Calculated properties

| crystal | system | method | remark | result |
|---|---|---|---|---|
| bare ruthenium(0001) | bis(ethylcyclopentadienyl)ruthenium adsorbed on a full inhibitor layer of butyltrihydroxysilane (bound by Si(nBu)(OH)3 → SiC4H11O3* + ½ H2; 5.1 per nm²), slab cell with a surface area of 1.57 nm² | r²SCAN+rVV10 | not checked against measurements | molecular adsorption energy (negative if bound) -0.70 eV |
| OH-covered wurtzite CoO(0001) (5.7 bridging OH/nm²) as a model for the native oxide on Co | reaction O-H* + Hf(NMe2)4 → O-Hf(NMe2)3* + HNMe2 (Hf(NMe2)4 = tetrakis(dimethylamido)hafnium) at a full inhibitor layer of bis(dimethylamino)dimethylsilane (bound by SiMe2(NMe2)2 + H* → SiC4H12N* + C2H7N; 2.8 per nm²), less one molecule per cell,, supercell area 1.40 nm², p_gas = 10 Pa | transition-state theory on r²SCAN+rVV10 | not checked against measurements; from a constrained structure, not a true saddle; with estimated vibrations | Arrhenius activation energy for reaction from the adsorbed state (250 °C) 0.40 eV; log10 of the first-order rate constant for reaction of the adsorbed species, in s⁻¹, at 250 °C 6.1; log10 of the back-reaction rate constant in s⁻¹ at 250 °C 11.8; log10 of the reaction probability at 250 °C -6.2 |
| bare tungsten(110) | reaction [C4H9S]* + Hf(MeCp)2Me2 → Me* + [C4H9S]Hf(MeCp)2Me (Hf(MeCp)2Me2 = dimethylbis(methylcyclopentadienyl)hafnium) at a full inhibitor layer of butanethiol (bound by BuSH → C4H9S* + ½ H2; 6.1 per nm²), supercell area 1.48 nm², p_gas = 10 Pa | transition-state theory on r²SCAN+rVV10 | not checked against measurements; a structure isn't fully relaxed; an inhibitor lifts off the surface, over an unknown barrier; from a constrained structure, not a true saddle; with estimated vibrations | Arrhenius activation energy for reaction from the adsorbed state (250 °C) 4.91 eV; log10(ν / s⁻¹) of the reaction out of the adsorbed state at 250 °C 11.3; log10 of the first-order rate constant for reaction of the adsorbed species, in s⁻¹, at 250 °C -36.0; log10 of the reaction probability at 250 °C -50.5 |
| amorphous Al2O3 with 7.2 OH/nm² | reaction [C8H17O3P]H* + MoCl5 → [C8H17O3P]MoCl4* + HCl at a full inhibitor layer of octylphosphonic acid (bound by OctPO3H2 → OctPO3H2*; 4.5 per nm²), less one molecule per cell,, supercell area 1.11 nm², p_gas = 10 Pa | transition-state theory on optB88-vdW//r²SCAN+rVV10 | not checked against measurements; a chelated product may be lower; from a constrained structure, not a true saddle; one patch of a glass that a learned potential made; the products lie above the transition state; the reference layer relaxed to a lower form; the separated products may be too high; the slab has a lower form; with estimated vibrations | lg(r_net / s⁻¹) per site, competing pathways excluded, T = 250 °C 4.1; lg(r_net / s⁻¹) per site, competing pathways excluded, T = 400 °C 3.9; lg(r_net / s⁻¹) per site, competing pathways excluded, T = 550 °C 3.1 |
| amorphous MoO3 with an OH density of 4.1 nm⁻², as a model of native Mo oxide | H2O adsorbed on a full inhibitor layer of butanethiol (bound by BuSH + OH* → C4H9S* + H2O; 4.1 per nm²), slab cell with a surface area of 1.46 nm² | r²SCAN+rVV10 | one patch of a glass that a learned potential made | change in the cell's dipole moment on adsorption (positive if its positive end points outward) 0.01 e Å; zero-point energy (ZPE) contribution to the adsorption energy 0.09 eV; harmonic adsorption entropy at 250 °C and 1 bar -139 J/(mol K) |
| clean C54-TiSi2(001) surface | MoO2Cl2 adsorbed on a full inhibitor layer of bis(dimethylamino)dimethylsilane (bound by SiMe2(NMe2)2 → SiC4H12N* + C2H6N*; 1.3 per nm²), less one molecule per cell,, slab cell with a surface area of 1.57 nm² | transition-state theory on r²SCAN+rVV10 | not checked against measurements; the slab has a lower form; with estimated vibrations | Arrhenius activation energy of molecular desorption at 400 °C 5.06 eV; log10 of the pre-exponential for desorption of the adsorbed molecule without reaction, in s⁻¹, at 400 °C 17.9; log10 of the rate constant for non-dissociative desorption in s⁻¹ at 250 °C -30.9; log10 of the rate constant for non-dissociative desorption in s⁻¹ at 400 °C -20.0; log10 of the rate constant for non-dissociative desorption in s⁻¹ at 550 °C -13.1 |
| bare copper(111) | reaction C8H18O3P* + H2 → OctPO3H2 + H* at a full inhibitor layer of octylphosphonic acid (bound by OctPO3H2 → PC8H18O3* + ½ H2; 5.4 per nm²), supercell area 1.48 nm², p_gas = 10 Pa | transition-state theory on optB88-vdW//r²SCAN+rVV10 | r2SCAN+rVV10 missed its lab check on layers' densities and losses; a higher saddle may lie on the way | log10 of the back-reaction rate constant in s⁻¹ at 250 °C 8.5; log10 of the reaction probability at 250 °C -12.7 |
| amorphous SiO2 with 4.1 OH/nm² | reaction AlH3(NMe3) → AlH3* + NMe3 (AlH3(NMe3) = trihydrido(trimethylamine)aluminium), supercell area 1.45 nm², p_gas = 10 Pa | transition-state theory on HSE06-D3(BJ)//r²SCAN+rVV10 | r2SCAN+rVV10 missed its lab check on sticking probabilities; one patch of a glass that a learned potential made; the saddle may be that of another motion; the slab has a lower form | lg(r_net / s⁻¹) per site, competing pathways excluded, T = 150 °C 0.7; lg(r_net / s⁻¹) per site, competing pathways excluded, T = 250 °C 2.4; lg(r_net / s⁻¹) per site, competing pathways excluded, T = 350 °C 2.5; lg(r_net / s⁻¹) per site, competing pathways excluded, T = 450 °C 2.5 |
| Si0.5Ge0.5(100), with OH on each dimer's Si and H on its Ge, on alternate sides of the row | reaction O-H* + MoOCl4 → O-MoOCl3* + HCl, 1.22 nm² cell, gas at 10 Pa | transition-state theory on rev-vdW-DF2//r²SCAN+rVV10 | this method missed its lab check on sticking probabilities; one random arrangement of the alloy | log10 of the back-reaction rate constant in s⁻¹ at 250 °C 10.5; log10 of the reaction probability at 250 °C 0.0 |
| amorphous HfO2 with 6.7 OH/nm² | reaction [C6H4N3]* + HfCp(NMe2)3 → NMe2* + [C6H4N3]Hf(C5H5)(NMe2)2* (HfCp(NMe2)3 = (cyclopentadienyl)tris(dimethylamido)hafnium) at a full inhibitor layer of benzotriazole (bound by benzotriazole + OH* → C6H4N3* + H2O; 4.2 per nm²), supercell area 1.19 nm², p_gas = 10 Pa | transition-state theory on HSE06-D3(BJ)//r²SCAN+rVV10 | not checked against measurements; a higher saddle may lie on the way; a product has no bond to the surface, and might desorb; from a constrained structure, not a true saddle; one patch of a glass that a learned potential made; with estimated vibrations | log10 of the back-reaction rate constant in s⁻¹ at 250 °C -14.9 |
| amorphous Si3N4 with 4.3 NH2 and 4.3 NH per nm², carrying the product of N-H* + Ru(EtCp)(NC4H4) → N-Ru(EtCp)* + pyrrole | reaction Ru(EtCp)* + H2 → RuH* + EtCpH, slab cell with a surface area of 1.16 nm² | optB88-vdW//r²SCAN+rVV10 | not checked against measurements; its edge-sharing tetrahedra may be unusually reactive; one patch of a glass that a learned potential made; the precursor's own reaction is doubtful; the slab has a lower form | energy change of reaction from isolated reactants to adsorbed products 0.58 eV; ΔE_rxn (separated reactants → separated products) 3.12 eV; overall energy change from isolated reactants to isolated products (with annealing of the surface) 3.05 eV; desorption energy E_des of the gas-phase product 2.53 eV |
| H-passivated Ge(100)-2×1 with each dimer atom bonded to one H | reaction Ge-H* + MoOCl4 → Ge-Cl* + MoHOCl3, supercell area 1.28 nm², p_gas = 10 Pa | transition-state theory on rev-vdW-DF2//r²SCAN+rVV10 | this method missed its lab check on sticking probabilities; an electron probably moves on adsorption | Arrhenius activation energy for reaction from the adsorbed state (250 °C) 0.76 eV; log10 of the first-order rate constant for reaction of the adsorbed species, in s⁻¹, at 250 °C 4.7 |
| pristine (100) surface of TiN | reaction Mo(CO)6 → Mo(CO)5* + CO* at a full inhibitor layer of acetylacetone (enol) (bound by Hacac → C5H7O2* + ½ H2; 3.4 per nm²), less one molecule per cell,, supercell area 1.78 nm², p_gas = 10 Pa | transition-state theory on r²SCAN+rVV10 | not checked against measurements; the product can fall back, so it assumes a further step that takes 1 s; the top may be a constrained point on the way into the layer; with estimated vibrations | lg(r_net / s⁻¹) per site, competing pathways excluded, T = 150 °C -10.8; lg(r_net / s⁻¹) per site, competing pathways excluded, T = 250 °C -11.7; lg(r_net / s⁻¹) per site, competing pathways excluded, T = 350 °C -12.4 |
| 4H-SiC(0001) slab with every top-layer silicon atom terminated by one OH group | tetrakis(tert-butoxo)hafnium adsorbed, slab cell with a surface area of 1.80 nm² | transition-state theory on HSE06-D3(BJ)//r²SCAN+rVV10 | not checked against measurements; on the hexagonally stacked one of this polytype's two terraces | Arrhenius activation energy of molecular desorption at 250 °C 0.78 eV; log10 of the rate constant for non-dissociative desorption in s⁻¹ at 150 °C 10.1; log10 of the rate constant for non-dissociative desorption in s⁻¹ at 250 °C 11.9; log10 of the rate constant for non-dissociative desorption in s⁻¹ at 350 °C 13.0 |
| hydroxylated monoclinic ZrO2(-111), with 4.5 bridging OH per nm², carrying the product of O-H* + MoO2(acac)2 → O-MoO2(acac)* + Hacac | reaction MoO2(acac)* + H2 → MoHO(OH)(acac)*, 1.33 nm² cell, gas at 10 Pa | transition-state theory on HSE06-D3(BJ)//r²SCAN+rVV10 | not checked against measurements; with estimated vibrations | log10 of the first-order rate constant for reaction of the adsorbed species, in s⁻¹, at 250 °C -2.5 |
| bare Pt(111) | (1,3-cyclohexadiene)(p-cymene)ruthenium adsorbed, 1.07 nm² cell | rev-vdW-DF2//r²SCAN+rVV10 | this method missed its lab check on desorption; crowded by its periodic images; its electronic state is in doubt; the adsorbed molecule has a nearly broken bond | molecular adsorption energy (negative if bound) -2.70 eV |
| bare molybdenum(110) | H2 adsorbed on a full inhibitor layer of 2,2,6,6-tetramethyl-3,5-heptanedione (enol) (bound by Hthd → C11H19O2* + ½ H2; 1.3 per nm²), slab cell with a surface area of 1.54 nm² | r²SCAN+rVV10 | a bond of the adsorbed molecule is much longer than in the gas | change in the cell's dipole moment on adsorption (positive if its positive end points outward) 0.03 e Å; Δφ on adsorption -0.04 eV; zero-point energy (ZPE) contribution to the adsorption energy 0.06 eV; harmonic adsorption entropy at 250 °C and 1 bar -106 J/(mol K) |
| bare rhodium(111) | bis(ethylcyclopentadienyl)ruthenium adsorbed on a full inhibitor layer of aniline (bound by aniline → C6H6N* + ½ H2; 3.0 per nm²), less one molecule per cell,, supercell area 0.99 nm², p_gas = 10 Pa | transition-state theory on rev-vdW-DF2//r²SCAN+rVV10 | not checked against measurements; its electronic state is in doubt; r2SCAN+rVV10's magnetism here may be an artefact; with estimated vibrations | log10 of the fractional coverage of physisorbed or chemisorbed intact molecules in equilibrium with the gas at 250 °C, not counting reactions -6.1 |
| AlN(0001), with NH2 on three in four of the top Al atoms and NH3 on the rest, carrying the product of Mo(PhEt)2 → Mo(PhEt)* + PhEt | H2 adsorbed, supercell area 1.00 nm², p_gas = 10 Pa | transition-state theory on rev-vdW-DF2//r²SCAN+rVV10 | not checked against measurements; its electronic state is in doubt; the polar slab has an unscreened field; the precursor's own reaction is doubtful | log10 of the fractional coverage of physisorbed or chemisorbed intact molecules in equilibrium with the gas at 250 °C, not counting reactions -7.0 |
| disordered RuO2 layer on Ru(0001), with 3.8 OH per nm² (a model of ruthenium's native oxide) | HfCl4 adsorbed on a full inhibitor layer of butanethiol (bound by BuSH + OH* → C4H9S* + H2O; 3.8 per nm²), 1.57 nm² cell | r²SCAN+rVV10 | one patch of a glass that a learned potential made | d_min(Cl_molecule–Ru_surface) 2.37 Å; d_min(Hf_molecule–O_surface) 2.11 Å; vertical distance of the precursor's Hf above the undisturbed layer's highest heavy atom -4.4 Å; net molecular charge in the adsorbed state (Bader partitioning) 0.11 e |
| bare iridium(111) | reaction Ru(tmm)(CO)3 → C7H5O3Ru* + H* (by C-H scission; Ru(tmm)(CO)3 = tricarbonyl(trimethylenemethane)ruthenium) at a full inhibitor layer of aniline (bound by aniline → aniline*; 1.3 per nm²), supercell area 1.59 nm², p_gas = 10 Pa | transition-state theory on optB88-vdW//r²SCAN+rVV10 | not checked against measurements; other bonds change too; with estimated vibrations | lg(r_net / s⁻¹) per site, competing pathways excluded, T = 150 °C 4.2; lg(r_net / s⁻¹) per site, competing pathways excluded, T = 250 °C 4.2; lg(r_net / s⁻¹) per site, competing pathways excluded, T = 350 °C 4.1 |
| bare CoSi2(111) slab with a Si-Co-Si top trilayer | reaction Ru(tmm)(CO)3 → Ru(tmm)(CO)2* + CO* (with further changes of bonds; Ru(tmm)(CO)3 = tricarbonyl(trimethylenemethane)ruthenium), supercell area 1.10 nm², p_gas = 10 Pa | transition-state theory on r²SCAN+rVV10 | this method missed its lab check on sticking probabilities; a higher saddle may lie on the way; a lower path may exist; a lower, reacted state exists; includes a rearrangement of the surface; the adsorbed molecule has a nearly broken bond | Arrhenius activation energy for reaction from the adsorbed state (250 °C) 1.18 eV; log10(ν / s⁻¹) of the reaction out of the adsorbed state at 250 °C 13.5; log10 of the first-order rate constant for reaction of the adsorbed species, in s⁻¹, at 250 °C 2.1; log10 of forward reaction events per site per second at 250 °C, disregarding the reverse reaction 2.1 |
| distorted cubic TaN(100), bare | reaction MoCl5 → MoCl4* + Cl* at a full inhibitor layer of butylphosphonic acid (bound by BuPO3H2 → PC4H10O3* + ½ H2; 5.2 per nm²), less one molecule per cell,, slab cell with a surface area of 1.54 nm² | rev-vdW-DF2//r²SCAN+rVV10 | not checked against measurements; its electronic state is in doubt; the ideal slab's distortion is peculiar to this cell; the reference layer relaxed to a lower form; the top may be a constrained point on the way into the layer | transition-state energy relative to the separated reactants -0.60 eV; transition-state energy difference between the inhibited and uninhibited surfaces (inhibited − uninhibited, each at its best site) 5.98 eV |
| (0001)-oriented hexagonal La2O3 with a hydroxyl-terminated surface carrying 10.0 OH sites per nm² | MoCl5 adsorbed on a full inhibitor layer of butanethiol (bound by BuSH + OH* → C4H9S* + H2O; 5.8 per nm²), slab cell with a surface area of 1.20 nm² | HSE06-D3(BJ)//r²SCAN+rVV10 | not checked against measurements; its electronic state is in doubt; the slab has a lower form; the surface has many forms, and lower ones may exist | molecular adsorption energy (negative if bound) -0.46 eV |
| Si(100)(2×1) saturated with one NH2/H pair per dimer (all NH2 on one side of the row) | methoxo(methyl)bis(methylcyclopentadienyl)hafnium adsorbed, slab cell with a surface area of 1.18 nm² | r²SCAN+rVV10 | not checked against measurements; crowded by its periodic images | molecular adsorption energy (negative if bound) -0.83 eV |
| bare cobalt(0001) | reaction RuCpEt(CO)2 → Ru(C5H5)Et(CO)* + CO* (RuCpEt(CO)2 = dicarbonyl(cyclopentadienyl)(ethyl)ruthenium), slab cell with a surface area of 0.84 nm² | RPBE//r²SCAN+rVV10 | r2SCAN+rVV10 missed its lab check on barriers | ΔE‡ (from the adsorbed state) 0.21 eV; transition-state energy relative to the separated reactants 0.64 eV |